Calculated properties

1. NdS (Fm$\bar{3}$m, no. 225): DFT (PBEsol) density of states within about 0.2 eV of the Fermi energy 7.204 states/eV per atom, Fermi velocity averaged over the Fermi surface 0.380 10⁵ m/s, spin polarization near the Fermi level 96.19 %, max. atomic spin moment m$_{s}$ 3.429 μB
2. F$_{2}$HfN$_{2}$V (Pm, no. 6), shear strain of +0.75% between the [100] and [010] directions: RPBE density of states within about 0.2 eV of the Fermi energy 0.386 states/eV per atom, spin polarization near the Fermi level 100 %, max. atomic spin moment m$_{s}$ 1.052 μB
3. IrPdSi$_{2}$ (Pmn2$_{1}$, no. 31), +3% (001) biaxial strain: DFT (PBEsol) density of states within about 0.2 eV of the Fermi energy 0.187 states/eV per atom, E(ε) − E(0) 25.01 meV atom⁻¹, average of the two in-plane principal stresses (tension taken as positive) 9.034 GPa
4. CuNi (Cmmm, no. 65): DFT (PBE) (remark: doubtful) density of states within about 0.2 eV of the Fermi energy 0.864 states/eV per atom
5. AuMnZr (C2/m, no. 12), -1% (010) biaxial strain: DFT (PBEsol) density of states within about 0.2 eV of the Fermi energy 0.828 states/eV per atom, spin polarization near the Fermi level 2.77 %, max. atomic spin moment m$_{s}$ 3.099 μB, E(ε) − E(0) 1.503 meV atom⁻¹, average of the two in-plane principal stresses (tension taken as positive) -1.209 GPa
6. antiperovskite CFe$_{3}$Zn, +0.8% (001) biaxial strain: DFT (PBE) density of states within about 0.2 eV of the Fermi energy 0.756 states/eV per atom, spin polarization near the Fermi level -69.61 %, max. atomic spin moment m$_{s}$ 1.501 μB, E(ε) − E(0) 1.811 meV atom⁻¹, average of the two in-plane principal stresses (tension taken as positive) 3.522 GPa
7. PbSSeZn (P4/mmm, no. 123), at 2 GPa: DFT (PBE) density of states within about 0.2 eV of the Fermi energy 0.215 states/eV per atom, Fermi velocity averaged over the Fermi surface 7.144 10⁵ m/s
8. SnSTe (R3m), on the lattice of ReSTe: r2SCAN+D3(BJ) density of states within about 0.2 eV of the Fermi energy 0.425 states/eV per atom, Fermi velocity averaged over the Fermi surface 9.110 10⁵ m/s